According to OFR2, TiPd (space group P4/nmm) has a formation energy of -0.52 eV per atom.

At the DFT (r2SCAN) level, BePbPSb (space group Cc) shows a B0 of 57 GPa.

According to DFT-LDA, InGeTe2 (space group P4/mmm) has an electronic density of states near the Fermi level (within about 0.2 eV) of 0.495 states/eV per atom and a ⟨vF⟩ of 5.504 10⁵ m/s.

According to DFT (r2SCAN), PbCd2S3 (space group C2/c) has a formation energy of -0.68 eV per atom.